Crystal & Case & Theory & Remark & Result \\
\hline
S replacing Sc at the coincidence interface of Al$_3$Sc(111) with O-terminated α-quartz SiO$_2$(0001) & area per solute 0.87 nm², supercell with 3:4 surface cells, rotation angle 30°, in-plane strains in SiO$_2$ of 1.7% and 1.7% & r2SCAN & not checked against measurements; an idealized interface, with no sites tried inside the SiO2; the partner has distorted; a lower structure may exist; the solute relaxes over 1 Å off that site & solute segregation energy to the energetically preferred site from a substitutional site in bulk Al$_3$Sc (negative if bound) -3.26 eV \\
an antiparallel bilayer of PtSe2 in AbC CbA stacking & under a vertical pressure of 2 GPa, sites lettered from the bottom, anions in capitals & optB86b-vdW & not checked against measurements; sensitive to the choice of valence shells & energy (enthalpy) with respect to AbC AcB stacking 259.82 meV per unit cell; interlayer gap Δz between the interfacial atomic planes 3.450 Å \\
amorphous InGaZnO4 (cooled at 270 K/ps) & O atom (bonded to 1 Ga and 2 Zn; 1.72 Å from the defect) at interstitial H (charge -1; as a hydroxyl; nearest metals Ga at 2.6 Å, Zn at 2.6 Å, Ga at 2.7 Å, Zn at 2.7 Å and In at 3.0 Å) & r2SCAN & such values missed their lab check; a learned potential made the glass; it may ionize in a larger cell; metals trap two of the electrons, and in HSE06 such forms are almost never as stable as charge +1; includes a lasting rearrangement of the glass & nuclear quadrupole coupling constant C_Q of ¹⁷O 4.71 MHz; EFG asymmetry parameter η 0.70 \\
anatase TiO2 & (100) film at 0% biaxial strain, space group I41/amd, the ideal anatase cell's axes, single domain at 0 K and fixed strain & LDA & the same calculation in r2SCAN+rVV10 missed its lab check & average total (electronic + ionic) dielectric constant 44.7; out-of-plane static κ 53.3; static dielectric constant ε$_0$ in the a direction 53.3; zero-frequency dielectric constant for E ∥ b 53.4; c-axis static dielectric constant 27.4 \\
amorphous HfF$_4$ & reaction Hf* + 4 F* + 3 C2H6(g) → Hf vacancy + HfF(C2H5)3(g) + 3 HF(g) at a top Hf atom (originally bonded to 6 F), 1.39 nm² supercell & ωB97M-V//r2SCAN+rVV10 & r2SCAN+rVV10 missed its lab check on which materials etch; one site of one small amorphous model & overall reaction energy per removed atom 10.37 eV \\
an O vacancy near the interface of amorphous HfO2 on amorphous InGaZnO4 & 0.9 Å into the amorphous InGaZnO4 from interface 2, at a site bonded to 2 Ga + 1 Hf, Fermi level at the VBM of amorphous InGaZnO4, against O2 molecules & r2SCAN & one site in one model; a nearby site is lower; a lower state of another sort isn't counted; a lower structure may be missing; not checked against measurements & defect formation energy in charge state +2 -0.59 eV \\
bare Co(0001) & F atom (bonded to 3 Co of the surface; one of 2 alike) of reacted SF6 (split into F4S (on Co) and 2 × F (on Co)), coverage 1.19 per nm² & RPBE ΔSCF on r2SCAN+rVV10 geometries & its lab check passed, but had no case like this; other products may be lower & F 1s binding energy (referenced to the Fermi level, calibrated to one measured line) 683.77 eV \\
gas-phase dissociation CuF(vtms)⁻ → CuF⁻ + SiMe3(vinyl) & vtms: vinyltrimethylsilane & ωB97M-V//ωB97X-D3(BJ) & not checked against measurements & D(0 K) 1.26 eV \\
a-Si$_2$N$_2$O (NH$_2$: 1.7 nm⁻², OH: 3.4 nm⁻², NH: 3.4 nm⁻²) & reaction N-H* + PH2(tBu) → N-PH2* + isobutane (PH2(tBu) = (tert-butyl)phosphine), surface cell area 1.18 nm² & r2SCAN+rVV10 & one patch of a glass that a learned potential made; the slab has a lower form & H–C separation at the saddle point for the bond that forms 1.72 Å; P–N separation at the saddle point for the bond that forms 1.86 Å; d$_{TS}$(N–H) of the bond cleaved in the reaction 1.09 Å; d$_{TS}$(P–C) of the bond cleaved in the reaction 2.48 Å; lower bound on ν$_{imag}$ of the transition state 600 cm^-1 \\
t-Hf$_{0.5}$Zr$_{0.5}$O$_2$ (110) slab in vacuum (P42/nmc, 6 cation layers) & indexed using lattice parameters 3.6, 3.6 and 5.2 Å, alternating planes of hafnium and zirconium, uptake of 1 HF per 26 Å² cell on each face & one-shot HSE06 on r2SCAN+rVV10 orbitals and geometries & not checked against measurements; it may have no barrier to the lower form; only metastable & specific surface energy (mean of both faces, relative to the crystal and free HF at 0 K) 0.47 J m-2; relative energy (references: bulk monoclinic P21/c and free HF, 0 K) 255.1 meV per cation; adsorption energy per HF relative to the bare film (negative if favorable) -2.192 eV \\
Si & defect pair of an iron interstitial defect and gallium at a substitutional site, charge state +1, S = 2, approximately Cs symmetry & HSE06 & - & sum of Fe atomic spin populations 3.18 electrons; sum of Ga atomic spin populations 0.08 electrons; sum of Si atomic spin populations 0.75 electrons \\
gas-phase elimination of an atomic chlorine anion from InCl$_2$I⁻ to leave InClI & - & ωB97M-V//ωB97X-D3(BJ) & not checked against measurements & D(0 K) 2.50 eV \\
Mo(110)-(2×1) with 0.5 ML of O in threefold hollow sites & Al atom (bonded to O and 2 C, and to O of the surface) of intact adsorbed AlMe2(OiPr), adsorbate coverage of 0.89 per nm² & RPBE ΔSCF on r2SCAN+rVV10 geometries & its lab check passed, but had no case like this; its calibration, in a metal, may not carry over; at best metastable, as a reacted form is lower & Al 2p3/2 binding energy (referenced to the Fermi level, calibrated to one measured line) 73.24 eV \\
LaF$_3$ (0001) & reaction La(CH3)2* + F* + CH4(g) → La(CH3)3* + HF(g) at a top La atom (originally bonded to 9 F), 1.33 nm² supercell & HSE06-D3(BJ)//r2SCAN+rVV10 & not checked against measurements & reaction energy for uptake of the ligand 3.32 eV \\
Ru(0001), with a full layer of H in fcc hollows & surface Ru atom (bonded to 2 H and 9 Ru, and to C of the adsorbate; 0.1 Å above the adsorbate-free surface's top heavy atom) beside reacted 3-hexyne (turned into C6H11 (with H from the slab, on H and Ru)), coverage 0.99 per nm² & RPBE ΔSCF on r2SCAN+rVV10 geometries & its lab check passed, but had no case like this; other products may be lower & Ru 3d5/2 binding energy (referenced to the Fermi level, calibrated to one measured line) 279.85 eV; Ru 3d5/2 core-level shift with respect to the substrate line -0.14 eV \\
B_Ti in TiSi$_2$(111) (C54 phase, Si-terminated, site depth 1.0 Å) & cell edges a₀ < b₀ < c₀, B sits off the site in the optimized structure & BEEF-vdW on rescaled rev-vdW-DF2 geometries & the same calculation in rev-vdW-DF2 missed its lab check on pure metals; the clean surface is partly reconstructed; a host atom moved far off its site & energy change on replacing one titanium atom with boron drawn from gaseous BH$_3$ less 3/2 H$_2$, the removed atom going to solid titanium 2.09 eV \\
W_Ga with added H near the a-Al$_2$O$_3$/a-InGa$_3$Zn$_2$O$_8$ interface & 0.6 Å into the a-InGa$_3$Zn$_2$O$_8$ from interface 1 & HISS & one site in one model; one charge is only metastable; the glass itself may hold the carrier; the passivant doesn't stay bonded at the defect; includes a wider rearrangement of the stack; an unsure charge correction; the same calculation in HSE06 missed its lab check & trap energy E$_T$ − E$_V$ for the +4/+1 transition, with respect to the a-InGa$_3$Zn$_2$O$_8$ valence band 4.42 eV \\
amorphous In-Ga-Zn oxide (In:Ga:Zn = 4:1:1) & O atom (bonded to 2 In and 1 Ga; 3.81 Å from the defect) at interstitial H (charge +1; as a hydroxyl; nearest metals In at 2.4 Å, In at 2.6 Å, In at 2.7 Å, Zn at 2.7 Å and In at 3.1 Å) & r2SCAN & not checked against measurements; a learned potential made the glass; without the cell's charged background, about 0.2 eV higher per unit of positive charge; with the core hole its sign may differ & initial-state O 1s core-level binding energy shift relative to the O average in the defect-free film -0.10 eV; initial-state ΔBE(O 1s) vs. the same atom without the defect 0.18 eV \\
an isolated pair of neutral Mg and Nb atoms & lowest electronic state found & scalar-relativistic r2SCAN & - & energy of the second-lowest electron configuration found relative to the lowest at r = 0.2 Å 0.94 eV; energy of the second-lowest electron configuration found relative to the lowest at r = 0.4 Å 0.62 eV; energy of the second-lowest electron configuration found relative to the lowest at r = 0.45 Å 0.27 eV; energy of the second-lowest electron configuration found relative to the lowest at r = 0.6 Å 0.28 eV; energy of the second-lowest electron configuration found relative to the lowest at r = 0.7 Å 0.66 eV; energy of the second-lowest electron configuration found relative to the lowest at r = 0.8 Å 0.42 eV \\
PtSi thermal ALD (Pt(CH$_2$CHCH$_2$)$_2$ → Si$_2$H$_6$ pulse sequence) on PtSi(011) (Si-terminated, b < a < c) & doses: 10 Pa for 2 s then 100 Pa for 10 s, with 5 s purges & a mean-field microkinetic model on optB88-vdW//rev-vdW-DF2 (worse than guessing on published processes) & this model missed its lab check; growth from the precursor alone may be false; the model has no sink for the precursor's carbon, so any that stays limits growth; no sign that the precursor is stable; saturation is unsure, as dense layers rebuild the surface; a dose's limit may be the assumed depth at some temperatures & upper edge of the ALD window within the scanned range of 50 to 400 °C 125 °C \\
hydroxylated α-cristobalite SiO$_2$(101) (single silanols, 4.9 OH/nm²) & adsorbed product of the step O-H* + RuCpEt(CO)2 → O-Ru(C5H5)(CO)2* + C2H6, adsorbate coverage of 0.61 per nm² & r2SCAN on r2SCAN+rVV10 geometries & the product may have lower forms & vacuum level with the adsorbate relative to that of the adsorbate-free surface -0.91 eV \\
amorphous HfO$_2$ film surface with an areal OH density of 6.7/nm² & (cyclopentadienyl)tris(dimethylamido)hafnium adsorbed on a full inhibitor layer of butanoic acid (bound by nPrCOOH + OH* → C4H7O2* + H2O; 5.0 per nm²), surface cell area 1.19 nm² & r2SCAN+rVV10 & not checked against measurements; one patch of a glass that a learned potential made & molecular E$_{ads}$, negative for exothermic adsorption -0.79 eV \\
4H hexagonal LaYbO3 & stress-free, space group P31c & HSE06 on r2SCAN+rVV10 geometries & not checked against measurements; the 4H hexagonal cell is probably only metastable; the 4H hexagonal cell's phonons weren't tested; 4f levels left out & theoretical band gap 5.58 eV \\
dissociation of Al(acac)Cl$_2$* into Al(acac)Cl* and Cl* on Al/Rh-terminated RhAl(110) & acac: acetylacetonate & RPBE//rev-vdW-DF2 & this method puts whole depositions too far uphill & energy change of the surface reaction, each species adsorbed on its own -0.28 eV \\